DFT results

TiSi (titanium monosilicide) [Cmmm], (010) slab, 8.4 Å film; WC; work function Φ: 3.64 eV